| Crystal | Space group | Functional | Result |
|---|---|---|---|
| ordered Mg₀.₄Zn₀.₆Se | #160 | r2SCAN meta-GGA | Fröhlich electron–LO-phonon coupling constant α for the conduction band 0.52; large electron polaron binding energy 17.5 meV; Fröhlich coupling constant for holes 1.40; binding energy of the large hole polaron 48.5 meV; average LO phonon energy 34 meV; high-frequency dielectric constant ε∞ used in the polaron model 5.46 |
| LaH2Se2Cl | P21/m | at 0 K, the Pockels tensor | largest component of the clamped Pockels tensor 0.00 pm/V; maximum clamped EO figure of merit n³r/εr (εr in the field direction) 0.00 pm/V; clamped (n³r)_max 0.0 pm/V |
| cubic CsPbCl₃ | - | r2SCAN+rVV10 | orientation-averaged dn/dp 33.31 10⁻³ per GPa; highest photoelastic stress coefficient 47.3 per TPa; maximum acousto-optic figure of merit M2 for longitudinal waves 49.95 10⁻¹⁵ s³/kg; largest Brillouin scattering figure of merit n⁷p²/ρv 877.9 10⁻⁹ m² s/kg |
| TiCu₂P | #63 | phonons alone in r2SCAN, at 300 K | electron mean free path λ at room temperature (r2SCAN) 5.7 nm |
| Na₂Cd₁₁ | #200 | r2SCAN meta-GGA | V/N 22.8 A^3/atom |
| Li₄AgH₃ | #107 | r2SCAN, from the optical spectrum | ħω_p (Drude) 3.65 eV |
| NaPa₃O₈ | #12 | r2SCAN, of the electrons alone, at long wavelengths | birefringence 0.123; optical index n 2.290 |
| Ho2ZnTiO6 | Pmc21 | r2SCAN meta-GGA | clamped-ion dielectric permittivity ε(∞) 4.24; lowest zone-center optical phonon frequency 68 cm^-1; highest phonon frequency at Γ with the non-analytical term correction 794 cm^-1; average frequency ω_avg of the polar lattice vibrations 225 cm^-1 |